Pd₂NbTa (P4/mmm) was studied in hybrid DFT (HSE06) (remark: doubtful), where its mean Fermi speed equals 5.342 10⁵ m/s.

Within DFT-PBEsol, Ba3Sr (Cmmm) (remark: doubtful) is found to have a mean Fermi speed of 2.765 10⁵ m/s.

PtRh (P4/mmm) was studied in DFT (r2SCAN) (remark: doubtful), where its mean Fermi speed equals 3.996 10⁵ m/s.

AuIr₃ (Cmmm) (on the lattice of Pt3Au) was studied in DFT (LDA) (remark: doubtful), where its mean Fermi speed equals 3.271 10⁵ m/s.